When F6 Mn1 Sn2 (space group P-3m1, trigonal) is calculated with r2SCAN+U+rVV10 shifted to the HSE06 gap, the ordinary refractive index at 589 nm is 1.88 and the refractive index along the c axis at 589 nm is 1.75.

When In2 Se3 Te1 Tl2 (space group Fmm2, orthorhombic) is calculated with r2SCAN+rVV10 shifted to the HSE06 gap, the index of refraction along a at a wavelength of 589 nm is 3.61, the refractive index along the b axis at 589 nm is 3.66 and the refractive index along the c axis at 589 nm is 3.73.